DFT results

| compound | symmetry | system | functional | remark | result |
|---|---|---|---|---|---|
| VMn2Al5 | I4/mmm | - | optB86b-vdW | - | density of states within about 0.2 eV of the Fermi level 0.435 states/eV per atom; spin polarisation near the Fermi level -43.67 %; largest spin moment on one atom 2.084 μB |
| FePd6Ni | P4/mmm | - | MACE-MPA-0 (machine-learned potential) | - | lowest optical phonon at the zone centre (negative if imaginary) 96.52 cm⁻¹ |
| CoPd5 | P-6m2 | +1.6% equibiaxial strain in (0001) | SevenNet-0 (machine-learned potential) | - | energy relative to the unstrained cell 6.440 meV/atom; mean in-plane stress, positive in tension 4.114 GPa |
| V8O15 | P-1 | +0.75% uniaxial strain along [010] | DFT (r2SCAN) | - | net moment 0.4 μB/atom |
| orthorhombic SiS2 | - | -4.5% equibiaxial strain in (010) | PBEsol+D3 | doubtful: it relaxed to a cell whose proportions differ from the given one's by over 8% | energy relative to the unstrained cell 19.78 meV/atom; mean in-plane stress, positive in tension -3.012 GPa |
| HfTaSeTe3 | Pm | - | optB88-vdW | - | density of states within about 0.2 eV of the Fermi level 0.469 states/eV per atom |
| WPt4Ir3 | I4/mmm | - | DFT (r2SCAN) | - | density of states within about 0.2 eV of the Fermi level 0.970 states/eV per atom |
| Rb2CaSnTe4 | I-42m | - | DFT (r2SCAN) | - | calculated smallest direct gap 1.548 eV |
| CuScBrI3 | P1 | - | r2SCAN0+SOC | - | calculated band gap 4.3 eV |
| orthorhombic KCNS | - | - | DFT-PBEsol | doubtful | lowest optical phonon at the zone centre (negative if imaginary) 65.16 cm⁻¹ |
| W2Mo2Ni | P1 | - | PET-OMat-S (machine-learned potential) | - | energy of formation 0.2 eV/atom |
| ordered CsPbI0.75Cl2.25 | Pm | +1% equibiaxial strain in (100) | hybrid DFT (HSE06) | - | mean electron mass 0.85 m_e |
| Fe3Au2 | P4/mmm | - | MACE-MPA-0 (machine-learned potential) | - | elastic constant C44 80.50 GPa; Poisson's ratio (Hill average) 0.343; longitudinal speed of sound in a polycrystal 4.080 km/s; transverse speed of sound in a polycrystal 1.995 km/s; elastic Debye temperature 273.2 K |
| Y3CuO | P4/mbm | - | MACE-MPA-0 (machine-learned potential) | - | volume 20 Å³/atom |
| MnGe2O5 | P-1 | - | hybrid DFT (HSE06) | not the ground state | calculated band gap 2.8 eV |
| β-RbCuC2 | - | - | MGGAC | - | calculated band gap 2.2 eV |